DFT results

1. Be-doped monoclinic Hf$_{0.5}$Zr$_{0.5}$O$_{2}$ (P21/c) with Be on 3.12% of cation sites and charge-compensating vacancies on 1.56% of O sites, clamped to the polar phase's (111) plane at -2% biaxial strain, in its own lowest orientation, one quasi-random Zr16Hf15BeO63 cell: DFT-r2SCAN (remark: not checked against measurements; the monoclinic phase is strongly distorted) energy above the polar Pca2_1 film -14.9 meV per formula unit